First-principles data

orthorhombic Ca1 Cl2 O2 Ti1 (No. 25)
functional: PBE+D3(BJ)
calculated density: 2.880 g/cm³
nearest-neighbor distance averaged over all atoms: 2.192 Å
unit-cell parameter a: 3.413 Å
b lattice parameter: 3.839 Å
c lattice constant: 8.398 Å
average of the 6 shortest interatomic distances from the Ca site: 2.424 Å